According to r2SCAN, HfB2O5 (P2_1/c) has a hole self-trapping energy of 0.72 eV, a depth of the self-trapped hole's level of 1.90 eV and a depth of the level of a hole self-trapped on O of 1.90 eV. At the r2SCAN+rVV10 level, Rb2TeO2F4 (I4/mmm) shows a hole self-trapping energy of 1.22 eV and a depth of the self-trapped hole's level of 2.84 eV. According to r2SCAN, Na4Sn2Si3O12 (R-3c) has a hole self-trapping energy of 0.65 eV, a depth of the self-trapped hole's level of 2.01 eV and a depth of the level of a hole self-trapped on O of 2.01 eV. At the r2SCAN level, RbGa3O5 (Pna21) shows a hole self-trapping energy of 0.86 eV and a depth of the self-trapped hole's level of 2.04 eV. At the r2SCAN level, Al4O2(BO4)(BO3) (Cmc21) shows a hole self-trapping energy of 1.09 eV and a depth of the self-trapped hole's level of 2.65 eV. At the r2SCAN level, Sr4Ca6(O2)(PO4)6 (P-3) shows a hole self-trapping energy of 1.68 eV and a depth of the self-trapped hole's level of 3.25 eV. At the r2SCAN level, CaYAlSiO6 (Pc) shows a hole self-trapping energy of 0.51 eV and a depth of the self-trapped hole's level of 1.61 eV. At the r2SCAN level, reidite-type hafnium orthosilicate shows a hole self-trapping energy of 0.48 eV and a depth of the self-trapped hole's level of 1.56 eV.